{"compound": "isolated neutral Y–Tl diatomic system", "system": "lowest-energy state found, μ > 0 for Tl(δ+) polarity", "method": "scalar-relativistic r2SCAN", "electric dipole moment at an internuclear distance of 1.4 Å [D]": -5.55, "electric dipole moment at an internuclear distance of 1.5 Å [D]": -4.95, "electric dipole moment at an internuclear distance of 1.6 Å [D]": -4.34, "electric dipole moment at an internuclear distance of 1.8 Å [D]": -3.37, "electric dipole moment at an internuclear distance of 2 Å [D]": -2.79, "electric dipole moment at an internuclear distance of 2.2 Å [D]": -0.72}
{"compound": "gaseous La(dmamp)3", "system": "dmamp: 1-dimethylamino-2-methyl-2-propoxo", "method": "PBE0-D3(BJ)", "molecular dipole moment [D]": 2.64, "highest occupied molecular orbital eigenvalue, ε_HOMO [eV]": -6.05, "theoretical HOMO/LUMO gap, ΔEH-L [eV]": 5.70, "ZPVE [kJ/mol]": 1568.0, "standard absolute molar entropy, 298 K [J/(mol K)]": 839, "harmonic IR peak position of the most intense band [1/cm]": 1237}
{"compound": "gaseous LaBr", "system": "name: lanthanum monobromide", "method": "ωB97M-V without VV10//ωB97X-D3(BJ)", "remark": "a ground state's spin is unsure; spin-contaminated", "dipole moment μ [D]": 3.92}
{"compound": "gaseous HfHCl2", "system": "name: dichlorohydridohafnium", "method": "ωB97M-V without VV10//ωB97X-D3(BJ)", "dipole moment μ [D]": 0.16}
{"compound": "gaseous SiCl3(NHMe)", "method": "PBE0-D3(BJ)", "molecular dipole moment [D]": 2.57, "highest occupied molecular orbital eigenvalue, ε_HOMO [eV]": -7.68, "theoretical HOMO/LUMO gap, ΔEH-L [eV]": 7.25, "ZPVE [kJ/mol]": 158.7, "standard absolute molar entropy, 298 K [J/(mol K)]": 395, "harmonic IR peak position of the most intense band [1/cm]": 588}
{"compound": "gaseous ZnEt(iBu)", "system": "name: ethyl(isobutyl)zinc", "method": "ωB97M-V without VV10//ωB97X-D3(BJ)", "dipole moment μ [D]": 0.42}
{"compound": "gaseous TiCl4(OH2)", "system": "name: aquatetrachlorotitanium", "method": "ωB97M-V without VV10//ωB97X-D3(BJ)", "dipole moment μ [D]": 3.80}
{"compound": "an isolated pair of neutral Si and Ti atoms", "system": "lowest electronic state found, positive if the Ti end is positive", "method": "scalar-relativistic r2SCAN", "electric dipole moment at an internuclear distance of 1.6 Å [D]": 1.70, "electric dipole moment at an internuclear distance of 1.8 Å [D]": 2.79, "electric dipole moment at an internuclear distance of 2 Å [D]": 3.79}
{"compound": "gaseous Ru(C5Me5)(C6H9O) (C6H9O has SMILES C=C(C)C=C(C)[O-])", "system": "from the crystal with space group P212121, 4 formula units per primitive cell", "method": "rev-vdW-DF2", "μ [D]": 3.18, "mean Ru–O bond distance [angstrom]": 2.169, "mean Ru–C bond distance [angstrom]": 2.186}
{"compound": "isolated neutral Cr–Ru diatomic system", "system": "lowest-energy state found, μ > 0 for Ru(δ+) polarity", "method": "scalar-relativistic r2SCAN", "electric dipole moment at an internuclear distance of 0.6 Å [D]": -0.89, "electric dipole moment at an internuclear distance of 0.7 Å [D]": -1.21, "electric dipole moment at an internuclear distance of 0.8 Å [D]": -1.04, "electric dipole moment at an internuclear distance of 0.9 Å [D]": -1.09, "electric dipole moment at an internuclear distance of 1 Å [D]": -1.54, "electric dipole moment at an internuclear distance of 1.1 Å [D]": -1.29}
{"compound": "isolated neutral Ga–Y diatomic system", "system": "lowest-energy state found, μ > 0 for Y(δ+) polarity", "method": "scalar-relativistic r2SCAN", "electric dipole moment at an internuclear distance of 0.7 Å [D]": 3.77, "electric dipole moment at an internuclear distance of 0.8 Å [D]": 4.09, "electric dipole moment at an internuclear distance of 0.9 Å [D]": 4.39, "electric dipole moment at an internuclear distance of 1 Å [D]": 6.41, "electric dipole moment at an internuclear distance of 1.1 Å [D]": 6.51, "electric dipole moment at an internuclear distance of 1.2 Å [D]": 6.56}
{"compound": "gaseous CHFI2", "system": "name: fluorodiiodomethane", "method": "ωB97M-V without VV10//ωB97X-D3(BJ)", "dipole moment μ [D]": 1.04}
{"compound": "gaseous Mo(CO)3", "method": "PBE0-D3(BJ)", "molecular dipole moment [D]": 6.35, "highest occupied molecular orbital eigenvalue, ε_HOMO [eV]": -6.49, "theoretical HOMO/LUMO gap, ΔEH-L [eV]": 4.13, "ZPVE [kJ/mol]": 66.9, "standard absolute molar entropy, 298 K [J/(mol K)]": 348, "harmonic IR peak position of the most intense band [1/cm]": 1985}
{"compound": "gaseous CF3CHF", "system": "name: 1,2,2,2-tetrafluoroethyl radical", "method": "ωB97M-V without VV10//ωB97X-D3(BJ)", "dipole moment μ [D]": 1.78}
{"compound": "gaseous [SnI4]2", "method": "PBE0-D3(BJ)", "molecular dipole moment [D]": 0.04, "highest occupied molecular orbital eigenvalue, ε_HOMO [eV]": -7.76, "theoretical HOMO/LUMO gap, ΔEH-L [eV]": 4.15, "ZPVE [kJ/mol]": 13.7, "standard absolute molar entropy, 298 K [J/(mol K)]": 696, "harmonic IR peak position of the most intense band [1/cm]": 221}
{"compound": "gaseous PdCl2(tmeda)", "system": "tmeda: tetramethylethylenediamine", "method": "PBE0-D3(BJ)", "molecular dipole moment [D]": 11.19, "highest occupied molecular orbital eigenvalue, ε_HOMO [eV]": -6.46, "theoretical HOMO/LUMO gap, ΔEH-L [eV]": 4.81, "ZPVE [kJ/mol]": 606.0, "standard absolute molar entropy, 298 K [J/(mol K)]": 484, "harmonic IR peak position of the most intense band [1/cm]": 3018}
{"compound": "gaseous ZnCl(Me-amd)", "system": "Me-amd: N,N'-dimethylacetamidinato", "method": "PBE0-D3(BJ)", "molecular dipole moment [D]": 5.52, "highest occupied molecular orbital eigenvalue, ε_HOMO [eV]": -6.21, "theoretical HOMO/LUMO gap, ΔEH-L [eV]": 5.71, "ZPVE [kJ/mol]": 347.0, "standard absolute molar entropy, 298 K [J/(mol K)]": 442, "harmonic IR peak position of the most intense band [1/cm]": 1592}
{"compound": "an isolated pair of neutral Rb and Au atoms", "system": "lowest electronic state found, positive if the Au end is positive", "method": "scalar-relativistic r2SCAN", "electric dipole moment at an internuclear distance of 1.4 Å [D]": -5.36, "electric dipole moment at an internuclear distance of 1.5 Å [D]": -5.63, "electric dipole moment at an internuclear distance of 1.6 Å [D]": -5.82, "electric dipole moment at an internuclear distance of 1.8 Å [D]": -6.09, "electric dipole moment at an internuclear distance of 2 Å [D]": -6.41, "electric dipole moment at an internuclear distance of 2.2 Å [D]": -6.87}
{"compound": "gaseous SnMe3(CF3)", "method": "PBE0-D3(BJ)", "molecular dipole moment [D]": 3.35, "highest occupied molecular orbital eigenvalue, ε_HOMO [eV]": -8.15, "theoretical HOMO/LUMO gap, ΔEH-L [eV]": 7.65, "ZPVE [kJ/mol]": 318.9, "standard absolute molar entropy, 298 K [J/(mol K)]": 462, "harmonic IR peak position of the most intense band [1/cm]": 1094}
{"compound": "isolated neutral Ne–Ni diatomic system", "system": "lowest-energy state found, μ > 0 for Ni(δ+) polarity", "method": "scalar-relativistic r2SCAN", "electric dipole moment at an internuclear distance of 1 Å [D]": -2.10, "electric dipole moment at an internuclear distance of 1.1 Å [D]": -1.76, "electric dipole moment at an internuclear distance of 1.2 Å [D]": -1.50, "electric dipole moment at an internuclear distance of 1.3 Å [D]": -1.29, "electric dipole moment at an internuclear distance of 1.4 Å [D]": -1.33, "electric dipole moment at an internuclear distance of 1.5 Å [D]": -1.59}
{"compound": "gaseous TiCl2I", "system": "name: dichloroiodotitanium", "method": "ωB97M-V without VV10//ωB97X-D3(BJ)", "dipole moment μ [D]": 0.15}
{"compound": "gaseous Al2(NiPr2)2H4", "system": "from the crystal with space group C2/c, 2 formula units per primitive cell", "method": "rev-vdW-DF2", "μ [D]": 0.00, "lowest harmonic wavenumber [1/cm]": 11, "mean Al–N bond distance [angstrom]": 1.986}
{"compound": "isolated neutral Al–Cd diatomic system", "system": "lowest-energy state found, μ > 0 for Cd(δ+) polarity", "method": "scalar-relativistic r2SCAN", "electric dipole moment at an internuclear distance of 0.2 Å [D]": -0.63, "electric dipole moment at an internuclear distance of 0.25 Å [D]": -1.60, "electric dipole moment at an internuclear distance of 0.3 Å [D]": -0.26, "electric dipole moment at an internuclear distance of 0.35 Å [D]": -0.16, "electric dipole moment at an internuclear distance of 0.4 Å [D]": 0.09, "electric dipole moment at an internuclear distance of 0.45 Å [D]": 0.42}
{"compound": "isolated neutral Be–Cr diatomic system", "system": "lowest-energy state found, μ > 0 for Cr(δ+) polarity", "method": "scalar-relativistic r2SCAN", "electric dipole moment at an internuclear distance of 0.3 Å [D]": 2.15, "electric dipole moment at an internuclear distance of 0.35 Å [D]": 2.16, "electric dipole moment at an internuclear distance of 0.4 Å [D]": 2.14, "electric dipole moment at an internuclear distance of 0.45 Å [D]": 2.17, "electric dipole moment at an internuclear distance of 0.5 Å [D]": 2.27, "electric dipole moment at an internuclear distance of 0.6 Å [D]": 2.57}
{"compound": "gaseous Ti(C2H5)Cl3", "method": "ωB97X-D3(BJ)", "μ [D]": 2.26}
{"compound": "gaseous PPh3", "method": "PBE0-D3(BJ)", "molecular dipole moment [D]": 1.46, "highest occupied molecular orbital eigenvalue, ε_HOMO [eV]": -6.18, "theoretical HOMO/LUMO gap, ΔEH-L [eV]": 5.42, "ZPVE [kJ/mol]": 722.3, "standard absolute molar entropy, 298 K [J/(mol K)]": 516, "harmonic IR peak position of the most intense band [1/cm]": 720}
{"compound": "gaseous CrO2I2", "system": "name: diiododioxochromium", "method": "ωB97M-V without VV10//ωB97X-D3(BJ)", "dipole moment μ [D]": 1.31}
{"compound": "gaseous HfMe", "system": "name: methylhafnium", "method": "ωB97M-V without VV10//ωB97X-D3(BJ)", "dipole moment μ [D]": 0.66}
{"compound": "gaseous Sc(CH3O)Cl2", "method": "ωB97X-D3(BJ)", "μ [D]": 3.62}
{"compound": "gaseous Sr(allyl)", "system": "name: (allyl)strontium", "method": "ωB97M-V without VV10//ωB97X-D3(BJ)", "dipole moment μ [D]": 1.51}
{"compound": "gaseous La(EtCp)3", "method": "PBE0-D3(BJ)", "molecular dipole moment [D]": 0.47, "highest occupied molecular orbital eigenvalue, ε_HOMO [eV]": -5.75, "theoretical HOMO/LUMO gap, ΔEH-L [eV]": 4.86, "ZPVE [kJ/mol]": 1101.3, "standard absolute molar entropy, 298 K [J/(mol K)]": 668, "harmonic IR peak position of the most intense band [1/cm]": 779}
{"compound": "gaseous TiF4(C2H4)", "method": "PBE0-D3(BJ)", "molecular dipole moment [D]": 1.75, "highest occupied molecular orbital eigenvalue, ε_HOMO [eV]": -8.66, "theoretical HOMO/LUMO gap, ΔEH-L [eV]": 5.89, "ZPVE [kJ/mol]": 163.5, "standard absolute molar entropy, 298 K [J/(mol K)]": 416, "harmonic IR peak position of the most intense band [1/cm]": 794}